DFT results

When monoclinic Cu2 Ga2 S1 Te3 (C2) is calculated with DFT-HSE06, the heat of formation is -0.47 eV atom⁻¹.
We ran DFT-r2SCAN on monoclinic Cu2 Ge1 S2 Se2 Zn1 (C2) and found that its heat of formation is -0.50 eV atom⁻¹.
We ran r2SCAN+rVV10 on tetragonal Cd1 Se4 Te1 Zn4 (I4̄m2) and found that its heat of formation is -0.73 eV atom⁻¹.
When tetragonal Ga3 Ti4 V1 (I4/mmm) is calculated with DFT-r2SCAN, the heat of formation is -0.43 eV atom⁻¹.